DFT results

According to HSE, Cs4Cu2Cd5S8 in Pnc2 has a theoretical E$_g$ of 2.92 eV. At the HSE level, Ca$_4$ZnAl$_2$Si$_3$Te$_2$ in R3m shows a ΔE$_f$ of -0.82 eV/atom. According to GGA-PBEsol, Ti4C3 in R-3m has a net magnetic moment μ of 0.00 Bohr magnetons per atom. At the fully quasi-harmonic phonons in HSE06 (with r2SCAN's k-mesh correction) level, orthorhombic LaYO$_3$ shows a mean linear thermal expansivity at T = 300 K from fully quasi-harmonic HSE06 phonons of 7.5 ×10⁻⁶ K⁻¹. As measured, LaYO3 (Pnma) has a linear thermal expansion coefficient of 11.4 10⁻⁶/K (doped with 10 mol% Sr, moist air, dilatometry). According to r²SCAN, Lu4GeAs3 in Pm-3m has a volume of 22.9 Å³/atom. According to r2SCAN+rVV10, the (101) surface of BeSiS$_3$ in I$\bar{4}$2d (remark: may be polar) has a γ$_{surf}$ of 0.83 J/m². According to r2SCAN, static, by perturbation theory, SbPS$_4$ in C2 has a max. static d$_{eff}$ (all polarizations parallel) of 62.42 pm/V and a powder average of the second-order non-linear coefficient d at zero frequency of 37.57 pm/V. At the r²SCAN level, YBeB in P$\bar{6}$m2 shows a net magnetic moment μ of 0.11 Bohr magnetons per atom. At the r²SCAN level, Fe3CoSi4 in P21 (remark: the magnetic order is undecided) shows a net magnetic moment μ of 0.13 Bohr magnetons per atom. According to r2SCAN+rVV10, Cd$_4$TeSe$_3$ in P$\bar{4}$3m has a density ρ of 5.65 g/cm^3, a formation energy ΔE$_{cp}$ relative to the most competing phases of 11 meV per atom and an E$_{coh}$ of 2.64 eV/atom. According to r²SCAN, Cd2Ni2SnSbO8 in P2/m has a ΔE$_f$ of -1.38 eV/atom. At the r²SCAN level, zinc-blende MnSe shows a r²SCAN fraction of the positive part of CTE(300 K) compensated by modes with γ$_i$ < 0 of 68 % and a direction-averaged CLTE at 300 K (full QHA with r2SCAN) of 3.1 ×10⁻⁶ K⁻¹.